Calculated properties

Formula, Method, Nearest-neighbor Co distance at the step foot [Å], q_Bader at the step foot [e], Absolute Hirshfeld spin magnetic moment at the base of the step [μ_B]
isolated cobalt adatom at a B step on Co(0001), RPBE, 2.34, 0.03, 2.06